First-principles data

| Compound | System | Method | Lowest Cu–N_amine Wiberg bond index | Maximum Cu–N_amine Wiberg bond order to the ligand |
|---|---|---|---|---|
| Cu(NH<sub>2</sub>OH)<sub>3</sub>⁺ (aq) | trigonal planar, singlet, ligand bound by 3 amine N, protonated at O on N ×3; ligand, in any protonation state: hydroxylamine | ωB97M-V/SMD//B3LYP-D4 with no outer waters | 0.15 | 0.21 |